## S-decorated O vacancy near the interface of amorphous SiO2 on amorphous InGaZnO4 (interface model 2), 2.3 Å into the amorphous InGaZnO4 from interface 1
HISS results
remark: one site in one model; not checked against measurements
energy required to remove the S atom to a free neutral atom at fixed defect charge +1: 3.08 eV

## V_O–S complex near the a-Al2O3/a-InGaZnO4 interface, 2.4 Å into the amorphous InGaZnO4 from interface 1
r²SCAN results
remark: one site in one model; not checked against measurements
energy required to remove the S atom to a free neutral atom at fixed defect charge +1: 3.59 eV
energy required to remove the S atom to a free neutral atom at fixed defect charge 0: 4.94 eV

## interface between Si4O5N2 and Si(001), Si dangling bond (backed by three Si, a centre of the Pb family) with added S near the interface, 0.9 Å into the Si from interface 1
HISS results
remark: one site in one model; the site was built around H, so may be tight; a lower structure may be missing; a nearby site is lower; a lower state of another sort isn't counted; not checked against measurements
energy required to remove the S atom to a free neutral atom at fixed defect charge -1: 3.13 eV
sulfur binding energy referenced to the free atom for a Fermi level at the silicon conduction band edge (positive when bound): 3.11 eV